| Compound | Space group | Functional | Result |
|---|---|---|---|
| CsAcO2 | R-3m | r²SCAN | average Cs Bader charge 0.79 e; average Ac Bader charge 2.18 e; average O Bader charge -1.48 e |
| Fr2MnBr4 | P21/m | r2SCAN+U+rVV10 | average Fr Bader charge 0.86 e; average Mn Bader charge 1.27 e; average Br Bader charge -0.75 e |
| TlFe(SO4)2 | R-3 | r2SCAN+U | average Tl Bader charge 0.89 e; average Fe Bader charge 2.08 e; average S Bader charge 4.10 e; average O Bader charge -1.40 e |
| C13H13NO4 | C2 | r2SCAN+rVV10 | average C Bader charge 0.15 e; average H Bader charge 0.08 e; average O Bader charge -0.84 e; average N Bader charge 0.43 e |